{"formula": "the reaction NH3* → NH2* + H* on Si-terminated Mo5Si3(110)", "xc": "rev-vdW-DF2", "remark": "this method missed its lab check", "activation barrier relative to the adsorbed reactant [eV]": 0.88, "transition-state level on the energy profile, with the gas-phase reactant as zero [eV]": -0.05}
{"formula": "conversion of adsorbed O3 to adsorbed O2 plus adsorbed oxygen on Rh(211) covered beforehand by 1.7 hfac per nm²", "case": "1.78 nm² cell, hfac: hexafluoroacetylacetonate", "xc": "rev-vdW-DF2", "remark": "this method missed its lab check on clean surfaces' barriers; it may split as it lands; the layer has a lower arrangement that the search missed; the search may have missed a lower arrangement of the layer", "activation barrier relative to the adsorbed reactant [eV]": 0.01}
{"formula": "Al(CH3)Cl* → AlCl* + CH3* on the Al/Cu-terminated η2-CuAl(001) surface, indexed with b < c < a", "xc": "rev-vdW-DF2", "remark": "this method missed its lab check", "activation barrier relative to the adsorbed reactant [eV]": 0.69}
{"formula": "reaction Ru(acac)2(CO)* → Ru(acac)2* + CO* on Al/Ru-terminated RuAl(110)", "case": "acac: acetylacetonate", "xc": "r2SCAN+rVV10//rev-vdW-DF2", "remark": "the same calculation in rev-vdW-DF2 missed its lab check; the barrier may be too low, as DFT didn't follow the whole path; the slab's lower magnetic state isn't used", "activation barrier relative to the adsorbed reactant [eV]": 0.82}
{"formula": "surface reaction CH3CH2OH_ads → CH3CH2O_ads + H_ads on Mo(110) with 3.6 × 10¹⁴ cm⁻² of preadsorbed PF3", "case": "1.12 nm² cell", "xc": "rev-vdW-DF2", "remark": "this method missed its lab check on clean surfaces' barriers", "activation barrier relative to the adsorbed reactant [eV]": 0.32, "transition-state energy relative to the separately adsorbed products [eV]": 1.71, "ETS(covered) − ETS(clean), both relative to the gas phase [eV]": -0.26}
{"formula": "reaction Ni(Me-amd)* → Ni* + Me-amd* on Ni/Si-terminated NiSi(010) (axes b < a < c)", "case": "Me-amd: N,N'-dimethylacetamidinate", "xc": "rev-vdW-DF2", "remark": "this method missed its lab check; the barrier may be too low, as DFT didn't follow the whole path", "activation barrier relative to the adsorbed reactant [eV]": 0.50}
{"formula": "PH3* → PH2* + H*, Al/Cu-terminated θ-CuAl2(101)", "xc": "RPBE//rev-vdW-DF2", "activation barrier relative to the adsorbed reactant [eV]": 0.81, "transition-state level on the energy profile, with the gas-phase reactant as zero [eV]": 0.61}
{"formula": "the reaction cyclo[C(CF3)CHC(CF3)OSiO]* → SiOC(CF3)(CHC(CF3)(O))* on Ir(111)", "xc": "optB88-vdW//rev-vdW-DF2", "remark": "the same calculation in rev-vdW-DF2 missed its lab check", "activation barrier relative to the adsorbed reactant [eV]": 0.60}
{"formula": "dissociation of adsorbed Mo(NH3)(CO)4 into adsorbed Mo(NH2)(CO)4 and H on Mo/N-terminated β-Mo2N(001)", "xc": "rev-vdW-DF2", "remark": "this method missed its lab check", "activation barrier relative to the adsorbed reactant [eV]": 1.12}
{"formula": "bond-breaking step that turns adsorbed CH3CNHCH3 into adsorbed CH3CNHCH2 plus hydrogen adatom on Co/Si-terminated CoSi2(110)", "xc": "r2SCAN+rVV10//rev-vdW-DF2", "remark": "the same calculation in rev-vdW-DF2 missed its lab check", "activation barrier relative to the adsorbed reactant [eV]": 0.97}
{"formula": "the reaction Al(CH3CH(CH2)CH3)(Me-amd)* → Al(Me-amd)* + CH3CH(CH2)CH3* on Al-terminated NiAl(100)", "case": "Me-amd: N,N'-dimethylacetamidinate", "xc": "optB88-vdW//rev-vdW-DF2", "remark": "the same calculation in rev-vdW-DF2 missed its lab check", "activation barrier relative to the adsorbed reactant [eV]": 1.66}
{"formula": "SiH2I2* → SiHI2* + H* elementary reaction on Si-terminated PtSi ((011) facet, axes b < a < c) with an F precoverage of 10.1 per nm²", "case": "1.58 nm² cell", "xc": "RPBE//rev-vdW-DF2", "remark": "the surface itself rearranges; the layer rearranges into a lower form than its reference; an adsorbed state may be short-lived; it may split as it lands; the layer has a lower arrangement that the search missed; counts from the reactant's rearranged layer; the top may be too high, as its layer is in a higher form than the reactant's; may include a further rebuilding of the surface; the reactant is unbound in this method, so this means little", "activation barrier relative to the adsorbed reactant [eV]": 1.09}
{"formula": "dissociation of adsorbed SiH3Cl into adsorbed SiH2Cl and H on the I-covered, Si-terminated NbSi2(10-12) surface (5.2 I nm⁻²)", "case": "1.53 nm² cell", "xc": "r2SCAN+rVV10//rev-vdW-DF2", "remark": "the same calculation in rev-vdW-DF2 missed its lab check on clean surfaces' barriers; the saddle has no imaginary mode on a rigid slab; the layer rearranges into a higher form than its reference, and a lower one may exist; getting through the layer probably has a higher barrier", "activation barrier relative to the adsorbed reactant [eV]": 0.16, "transition-state energy relative to the separately adsorbed products [eV]": 0.63, "transition-state level on the energy profile, with the gas-phase reactant as zero [eV]": -0.31}
{"formula": "reaction SiCl3OC(CH3)(CHC(CH3)(O))* → SiCl2OC(CH3)(CHC(CH3)(O))* + Cl* on Sc/Si-terminated ScSi(010) (axes c < a < b)", "xc": "rev-vdW-DF2", "remark": "this method missed its lab check; a lower, chelated state may have been missed; it probably has a faster way to split", "activation barrier relative to the adsorbed reactant [eV]": 0.08}
{"formula": "the reaction HfNCl3* → HfCl3* + N* on Hf/N-terminated HfN(100)", "xc": "RPBE//rev-vdW-DF2", "remark": "the saddle has no imaginary mode on a rigid slab; the barrier may be too low, as DFT didn't follow the whole path", "activation barrier relative to the adsorbed reactant [eV]": 3.85}
{"formula": "W(CH3)Cl5(ads) → WCl5(ads) + CH3(ads) on W(110)", "xc": "r2SCAN+rVV10//rev-vdW-DF2", "remark": "the same calculation in rev-vdW-DF2 missed its lab check; the path may rise further; the barrier may be far too high, as the path may not begin at the reactant's lowest pose; only an estimate, as no saddle converged", "activation barrier relative to the adsorbed reactant [eV]": 0.26}
{"formula": "cleavage of hydrogen from surface-bound CH3CCH, with CH3CC and H both staying adsorbed, on Ni2Al3(10-11) terminated by aluminum", "xc": "optB88-vdW//rev-vdW-DF2", "remark": "the same calculation in rev-vdW-DF2 missed its lab check", "activation barrier relative to the adsorbed reactant [eV]": 1.46, "transition-state level on the energy profile, with the gas-phase reactant as zero [eV]": -1.26}
{"formula": "reaction AlH(Me-amd)* → Al(Me-amd)* + H* on Cu(111)", "case": "Me-amd: N,N'-dimethylacetamidinate", "xc": "r2SCAN+rVV10//rev-vdW-DF2", "remark": "the same calculation in rev-vdW-DF2 missed its lab check", "activation barrier relative to the adsorbed reactant [eV]": 0.11}
{"formula": "surface reaction SiBrCH3* → CH3* + SiBr* on C54 TiSi2(131) (Si/Ti termination, a < b < c setting)", "xc": "RPBE//rev-vdW-DF2", "remark": "the saddle has no imaginary mode on a rigid slab; the barrier may be too low, as DFT didn't follow the whole path", "activation barrier relative to the adsorbed reactant [eV]": 1.20}
{"formula": "N(CH3)2 elimination from surface-bound Ti(N(CH3)2)3, giving adsorbed Ti(N(CH3)2)2 and adsorbed N(CH3)2, on Si/Ti-terminated Ti5Si3(0001)", "xc": "RPBE//rev-vdW-DF2", "remark": "the program warned about an electronic state", "activation barrier relative to the adsorbed reactant [eV]": 0.27}
{"formula": "the reaction SiCl4* → SiCl3* + Cl* on Ni-terminated δ-Ni2Si(100) (axes b < a < c) precovered with 3.8 SiCl per nm²", "case": "1.05 nm² cell", "xc": "r2SCAN+rVV10//rev-vdW-DF2", "remark": "the same calculation in rev-vdW-DF2 missed its lab check on clean surfaces' barriers; the saddle is mainly another motion than the bond's breaking", "activation barrier relative to the adsorbed reactant [eV]": 0.40, "transition-state energy relative to the separately adsorbed products [eV]": 1.62}
{"formula": "cleavage of AlF3* into AlF2* + F* on a D0₂₃ ZrAl3(110) slab terminated by Al", "xc": "rev-vdW-DF2", "remark": "this method missed its lab check", "activation barrier relative to the adsorbed reactant [eV]": 0.53, "transition-state level on the energy profile, with the gas-phase reactant as zero [eV]": -1.76}
{"formula": "dissociation of adsorbed SiH3Cl into SiH2Cl* and H* on Si-terminated TaSi2(10-12) bearing 7.9 CH3O per nm²", "case": "1.53 nm² cell", "xc": "r2SCAN+rVV10//rev-vdW-DF2", "remark": "the same calculation in rev-vdW-DF2 missed its lab check on clean surfaces' barriers; the surface itself rearranges; an adsorbed state may be short-lived; it may split as it lands; the layer has a lower arrangement that the search missed; the saddle has no imaginary mode on a rigid slab; the search may have missed a lower arrangement of the layer; may include a further rebuilding of the surface; the saddle is mainly another motion than the bond's breaking", "activation barrier relative to the adsorbed reactant [eV]": 0.36}
{"formula": "reaction Ru(dmpd)2* → Ru(dmpd)* + dmpd* on Ru(0001) precovered with 7.5 NH per nm²", "case": "1.59 nm² cell, dmpd: 2,4-dimethylpentadienyl", "xc": "rev-vdW-DF2", "remark": "this method missed its lab check on clean surfaces' barriers; the layer has a lower arrangement that the search missed; the saddle has no imaginary mode on a rigid slab; the saddle is mainly another motion than the bond's breaking", "activation barrier relative to the adsorbed reactant [eV]": 1.76, "transition-state level on the energy profile, with the gas-phase reactant as zero [eV]": 1.50}